Simulation summary

| Compound | Symmetry | System | Functional | Remark | Result |
|---|---|---|---|---|---|
| ordered Ge$_{0.5}$Si$_{0.5}$C | R3m, rhombohedral | uniaxially strained by -1% along [0001] | r2SCAN | - | mean transverse strain ε$_{trans}$ 0.081 % |
| MgP | P-62m, hexagonal | - | PBEsol | - | density of electronic states g(E) within roughly 0.4 eV on either side of the Fermi level 0.204 states/eV per atom |
| Y$_{2}$AlN$_{3}$ | Immm, orthorhombic | - | r2SCAN+D3(BJ)+SOC | - | calculated energy gap 1.04 eV |
| Lu2N | R-3m | - | rVV10 | - | formation energy -1.15 eV per atom |
| CuSc$_{2}$O | R3m, rhombohedral | - | SevenNet-l3i5 (machine-learned potential) | doubtful: it relaxed to a cell whose proportions differ from the given one's by over 8% | lowest optical-branch frequency at the BZ center (negative for an imaginary mode) 129.7 cm^-1 |
| LaHf2Cu3In6 | C2/m | - | SOGGA | - | calculated energy gap 0.00 eV |
| Ti6NbMoGe4 | C2/m | - | PBEsol | - | formation energy -0.57 eV per atom |
| delafossite AgAlO2 | R-3m | +2.4% biaxial strain in the (10-10) plane | B1WC | - | calculated minimum direct band gap 4.127 eV; energy relative to the unstrained structure 15.95 meV per atom; ⟨σ$_{∥}$⟩ (tension positive) 9.724 GPa |